First-principles data

Within MACE-MPA-0 (machine-learned potential), SiO2 (P6222, No. 180) is found to have an energy relative to the P6422 structure of 0.00 meV/atom.